First-principles data

| Crystal | Space group | Case | Functional | Result |
|---|---|---|---|---|
| tetragonal Mn₂Ga₅ | P4/mbm, #127 | - | r²SCAN | enthalpy of formation -0.15 eV atom⁻¹ |
| NiSnO3 | R-3 | - | HSE06 | calculated minimum direct band gap 3.53 eV; volumetric mass density 6.75 g/cm^3; formation energy with respect to competing phases 48 meV per atom |
| monoclinic Nb₂V₂C₃ | C2/m, #12 | dilute limit of Bi doping | r²SCAN | Bi solution energy E_sol 6.31 eV; heat of solution of bismuth at its solubility limit 6.31 eV; volume change per Bi solute atom 8.1 Å³ |
| tetragonal CaAl₂SiN₄ | I4̄2m, #121 | - | HSE06 | calculated minimum direct band gap 4.89 eV; volumetric mass density 3.33 g/cm^3; formation energy with respect to competing phases 173 meV per atom |
| ZrFeP | Pnma | - | r²SCAN | volumetric mass density 6.77 g/cm^3; formation energy with respect to competing phases 22 meV per atom; atomization energy per atom 5.60 eV atom⁻¹; DOS at EF 0.41 per eV per atom |
| ThCr2Si2-type SrPd₂Sb₂ | I4/mmm, #139 | - | r²SCAN+rVV10 | volume per atom 23.4 Å³/atom |
| tetragonal BaBe₂N₂ | I4/mcm, #140 | - | HSE06 | calculated band gap Eg 2.31 eV |
| matlockite-type BaBrF | P4/nmm, #129 | - | EOM-CCSD | EOM-CCSD average energy of the F-centre absorption band 3.02 eV; position of the lowest-energy component of the F-center band from equation-of-motion CCSD 2.88 eV; EOM-CCSD splitting of the F-centre absorption band 0.40 eV |
| trigonal SnRe₂O₈ | P3̄m1, #164 | - | r²SCAN | volume per atom 16.9 Å³/atom |
| rhombohedral Tl₂Ca₃Cl₈ | R3̄m, #166 | - | HSE06 | calculated minimum direct band gap 5.72 eV; calculated energy gap including spin-orbit interaction 5.31 eV |
| tetragonal HgBeTe₂ | I4̄2d, #122 | - | r²SCAN | r2SCAN electronic dielectric constant 9.47 |
| cubic Eu₂HgTl | Fm3̄m, #225 | - | r²SCAN+rVV10 | volumetric mass density 10.12 g/cm^3; formation energy with respect to competing phases -2 meV per atom; atomization energy per atom 2.58 eV atom⁻¹; DOS at EF 0.70 per eV per atom |